First-principles data

Crystal	System	Theory	Remark	Core-level O 1s binding-energy shift (relative to its element's mean in the defect-free film) [eV]
amorphous InGaZnO4 (a-InGaZnO4)	O atom (of a hydroxyl; neighbours Zn at 1.99 Å (which has 4 O), Zn at 2.00 Å (4 O), In at 2.32 Å (4 O); H at 0.972 Å; 0.97 Å from the defect) at interstitial H (charge -1; as a hydroxyl; nearest metals Zn at 2.3 Å, Zn at 2.5 Å, Zn at 2.6 Å, In at 2.7 Å and Ga at 3.3 Å)	r²SCAN ΔSCF	a learned potential made the glass; it may ionize in a larger cell; metals trap two of the electrons, and in HSE06 such forms are almost never as stable as charge +1; without the cell's charged background, about 0.2 eV higher per unit of positive charge	0.99